First-principles data

According to WC, CaInF6 (Fm-3m) has a N(E) within ~0.2 eV of E_F of 1.672 states/eV per atom.
According to MS1, Ga3IrCe (I4mm) has a N(E) within ~0.2 eV of E_F of 0.911 states/eV per atom.
At the DFT-r2SCAN level, CrFe5Al2 (I4/mmm) (remark: doubtful: it relaxed to a cell whose proportions differ from the given one's by over 8%) shows a N(E) within ~0.2 eV of E_F of 0.555 states/eV per atom, a spin polarisation in the vicinity of the Fermi level of -0.30 %, a G_H of 64.64 GPa, a Young's modulus (Voigt–Reuss–Hill average) of 169.9 GPa, an elastic constant C11 of 321.2 GPa and an elastic constant C12 of 34.60 GPa.
At the BEEF-vdW level, SnCd4Se5 (I4/mmm) shows a N(E) within ~0.2 eV of E_F of 0.157 states/eV per atom.
According to DFT-HSE06, AlB2-type HfB2 (uniaxial [1-100] strain of +3%, laterally clamped) has a N(E) within ~0.2 eV of E_F of 0.085 states/eV per atom.
According to DFT-PBEsol, ScTlK2Cl6 (P4/mmm) has a N(E) within ~0.2 eV of E_F of 0.144 states/eV per atom.
At the DFT-r2SCAN level, Y2Ca6O (Fm-3m) (using the Ca6Sc2O cell parameters) shows a N(E) within ~0.2 eV of E_F of 1.278 states/eV per atom.
According to DFT (LDA), Ir3Si2 (P-3m1) has a N(E) within ~0.2 eV of E_F of 0.203 states/eV per atom.
At the MS1 level, Ti2MoPd (P4/mmm) shows a N(E) within ~0.2 eV of E_F of 0.695 states/eV per atom and a ⟨v_F⟩ of 3.461 10⁵ m/s.
According to SCAN, sulvanite-type NbCu3Te4 has a N(E) within ~0.2 eV of E_F of 0.188 states/eV per atom.
At the DFT-r2SCAN level, Zn3RuY3Ge2 (P-62m) shows a N(E) within ~0.2 eV of E_F of 0.449 states/eV per atom.
At the DFT-r2SCAN level, Ni7Si (Fm-3m) shows a N(E) within ~0.2 eV of E_F of 0.901 states/eV per atom, a spin polarisation in the vicinity of the Fermi level of -59.69 % and a maximum spin magnetic moment on a single atom of 0.802 Bohr magnetons.
At the AM05 level, Co2RuV (P4/mmm) shows a N(E) within ~0.2 eV of E_F of 0.957 states/eV per atom and a ⟨v_F⟩ of 3.354 10⁵ m/s.
At the r²SCAN+rVV10 level, AgCo2Ta2 (P4/mbm) shows a N(E) within ~0.2 eV of E_F of 0.682 states/eV per atom.
According to DFT-r2SCAN, FeB-type ZrGe has a N(E) within ~0.2 eV of E_F of 0.228 states/eV per atom.
According to vdW-DF-C09, Co3InSn2 (P4mm) has a N(E) within ~0.2 eV of E_F of 0.931 states/eV per atom, a spin polarisation in the vicinity of the Fermi level of -44.74 % and a maximum spin magnetic moment on a single atom of 1.543 Bohr magnetons.
At the DFT-PBEsol level, DyRbO2 (R-3m) (remark: doubtful: the average over energy may be far from the value at the Fermi level itself, and can even change the other way) shows a N(E) within ~0.2 eV of E_F of 1.257 states/eV per atom.
At the MGGAC level, CoFeSi (P3m1) shows a N(E) within ~0.2 eV of E_F of 0.251 states/eV per atom, a spin polarisation in the vicinity of the Fermi level of 78.01 % and a maximum spin magnetic moment on a single atom of 2.925 Bohr magnetons.
According to DFT-PBEsol, CdNi4Ca4 (C2/m) (using the Ca4Ni4Ga cell parameters) has a N(E) within ~0.2 eV of E_F of 0.494 states/eV per atom.
At the mBEEF level, CrLa2MgO6 (R-3) shows a N(E) within ~0.2 eV of E_F of 0.544 states/eV per atom, a spin polarisation in the vicinity of the Fermi level of 100 % and a maximum spin magnetic moment on a single atom of 2.090 Bohr magnetons.
According to DFT-PBEsol, YCa2Se3 (P-3m1) (using the Ca2YS3 cell parameters) has a N(E) within ~0.2 eV of E_F of 0.201 states/eV per atom, a G_H of 51.95 GPa, a Young's modulus (Voigt–Reuss–Hill average) of 133.1 GPa, an elastic constant C11 of 168.8 GPa, an elastic constant C12 of 54.26 GPa and an elastic constant C13 of 81.46 GPa.
At the LAK level, Cu4Al (I4/m) shows a N(E) within ~0.2 eV of E_F of 0.283 states/eV per atom.
At the PBEsol+SOC level, CuOF (C2/m) (remark: doubtful: the run may have ended in a false, metastable or unconverged electronic or spin state) shows a N(E) within ~0.2 eV of E_F of 0.898 states/eV per atom and a maximum spin magnetic moment on a single atom of 0.000 Bohr magnetons.
At the DFT-HSE06 level, SnGaPt2Mg4 (P-6m2) (uniaxial [1-100] strain of -0.5%) shows a N(E) within ~0.2 eV of E_F of 0.145 states/eV per atom.
According to DFT (LDA), In3Ru2Mn (P4/mmm) has a N(E) within ~0.2 eV of E_F of 0.594 states/eV per atom, a spin polarisation in the vicinity of the Fermi level of -25.76 %, a G_H of 70.42 GPa, a Young's modulus (Voigt–Reuss–Hill average) of 184.4 GPa, an elastic constant C11 of 211.8 GPa and an elastic constant C12 of 121.6 GPa.
At the WC level, ZnFe2W (P4/mmm) shows a N(E) within ~0.2 eV of E_F of 0.948 states/eV per atom, a ⟨v_F⟩ of 3.055 10⁵ m/s, a spin polarisation in the vicinity of the Fermi level of -45.25 % and a maximum spin magnetic moment on a single atom of 1.349 Bohr magnetons.
According to DFT-PBEsol, LaPdAuSn2 (P4/nmm) (+0.75% uniaxial strain along [110]) has a N(E) within ~0.2 eV of E_F of 0.402 states/eV per atom, an energy difference ΔE with respect to the unstrained lattice of 0.267 meV per atom and a uniaxial normal stress (compression negative) of 0.500 GPa.
At the DFT (LDA) level, Al4CoRh2Ag (R-3m) shows a N(E) within ~0.2 eV of E_F of 0.518 states/eV per atom.
According to DFT-PBEsol, TaZrSr2O6 (Fm-3m) (uniaxial [110] strain of -1.5%) has a N(E) within ~0.2 eV of E_F of 0.190 states/eV per atom, an energy difference ΔE with respect to the unstrained lattice of 1.692 meV per atom and a uniaxial normal stress (compression negative) of -2.652 GPa.
According to optB88-vdW, Cu4KS3 (P4/mmm) (under biaxial strain of +2% in the (001) plane, other dimensions fixed) has a N(E) within ~0.2 eV of E_F of 0.525 states/eV per atom.
According to DFT-PBEsol, InPt2Lu2 (P4/mbm) (remark: doubtful) has a N(E) within ~0.2 eV of E_F of 0.468 states/eV per atom.
At the DFT (LDA) level, SbTe3 (Cmcm) shows a N(E) within ~0.2 eV of E_F of 0.492 states/eV per atom.